Calculated properties

Ga3Al5PAs7 (Pm, #6) by MACE-MPA-0 (machine-learned potential) -> formation enthalpy -0.45 eV per atom
HgHF (P4/nmm, #129) by PBEsol+D3 -> electronic density of states near the Fermi level (within about 0.2 eV) 0.166 states/eV per atom
LaScAl2O6 (P-3m1, #164), uniaxially strained by +0.5% along [11-20] by optB88-vdW -> calculated E_gap 3.51 eV
C2H6O6 (P2_1/c, #14), 3 GPa by rVV10 -> lowest ω_opt(Γ) (< 0 if imaginary) 66.95 cm^-1